Calculated properties

PET-OMAD-S (machine-learned potential) run on rhombohedral ZnGeAs2 in R3m, No. 160 finished: energy relative to the I-42d structure = 53.01 meV/atom